DFT results

a free-standing (101) film of 6 cation layers cut from polar orthorhombic (Pca21) HfO2, polar axis c, with 1 × (F⁻ added on the positive face and O replaced by F on the negative face) per 36 Å² cell
functional: r²SCAN+rVV10
remark: not checked against measurements
in-plane surface stress τ in the direction of the 5.01 Å cell vector (positive in tension): -0.38 N/m
surface stress in the in-plane direction orthogonal to the 5.01 Å edge of the surface cell (positive values tensile): 2.96 N/m
magnitude of the surface shear stress along the 5.01 Å cell edge: 0.03 N/m